tetragonal Hf2ZrNi4As4 (hafnium zirconium nickel arsenide) [I-42m, tetragonal] (using the Hf2ZrNi4Sb4 cell parameters) was studied in r²SCAN (remark: doubtful), where its electron band mass equals 0.54 mₑ.

Within r²SCAN, rhombohedral CdHg3S2Te2 [R3m, rhombohedral] (uniaxial strain ∥ [1-100]: +1%) is found to have a unit-cell parameter a of 4.450 angstrom, a unit-cell edge length c of 43.32 angstrom, a D_calc of 6.986 g/cc, a mean nearest-neighbour distance of 2.660 angstrom, a min. Hg–1NN distance of 2.550 angstrom and a distance from mercury to the furthest atom in its first coordination sphere of 2.845 angstrom.

Y2S2Se [R-3m] was studied in rev-vdW-DF2, where its calculated direct gap E_g,dir equals 2.734 eV.

Within GGA-PBEsol, trigonal Al-Co-Ni compound Al2Co7Ni [P3m1, trigonal] (under 20 GPa pressure) is found to have a net magnetization of 0.79 μ_B/atom.

cubic LiFe3C (lithium iron carbide) [Pm-3m, cubic] was studied in SevenNet-l3i5 (machine-learned potential), where its lowest q = 0 optical phonon frequency ν_opt (minus sign if imaginary) equals -71.88 cm-1.

orthorhombic Mg-Ti-Cd-Ga compound MgTiCdGa [Pmmm, orthorhombic] (biaxially strained by -1.5% in the (010) plane, cell otherwise fixed) was studied in LAK, where its DOS within ~0.2 eV of E_F equals 0.431 states/eV per atom and its average band velocity magnitude at E_F equals 4.656 10⁵ m/s.

Within GGA-PBEsol, orthorhombic YAl2GaN4 (yttrium aluminum gallium nitride) [Cmmm, orthorhombic] is found to have a reciprocal of the direction-averaged inverse hole effective mass of 0.598 mₑ, a G_VRH of 120.3 GPa, a Hill-averaged Young's modulus of 304.3 GPa, a Poisson's ratio (Voigt–Reuss–Hill average) of 0.265 and a longitudinal wave velocity of the polycrystalline aggregate of 8.312 km s⁻¹.

orthorhombic W-Ir compound W5Ir [Cmmm, orthorhombic] was studied in LDA (remark: doubtful: it includes the strain energy of another functional's geometry), where its formation energy per atom equals 0.11 eV/atom.